Cr2Fe2TiZr in Cm by DFT-r2SCAN => 3d-projected electron count per Fe site in the occupied bands 6.7, occupied Fe 3d band center relative to the Fermi level -2.49 eV